Computed values

GGA-PBE predicts that the yttrium tantalum oxide YTaO₄ (space group P2₁/c) has a mean distance from the Y site to its 8 nearest neighbours of 2.435 Å.